Calculated properties

formula	symmetry	case	method	remark	result
monoclinic Al3Te2Se2	No. 12	+0.75% biaxial strain in the (100) plane	vdW-DF3-opt2	-	DOS near EF (about ±0.2 eV) 0.229 states/eV per atom
trigonal CoIn4Cu5	No. 156	-	DFT-r2SCAN	-	ρ_calc 8.132 g/cc; mean distance to the closest neighbouring atom 2.640 angstrom; a-axis length 3.019 angstrom; length of lattice vector c 21.62 angstrom; avg. NN distance at the In site (12 neighbors) 3.074 angstrom
cubic YGa12	No. 225	-	DFT (LDA)	doubtful: it includes the strain energy of another functional's geometry	formation energy from the elements 0.1 eV per atom
tetragonal O	No. 136	at 1.5 GPa	PBEsol+D3	-	total magnetic moment per atom 1.0 Bohr magnetons per atom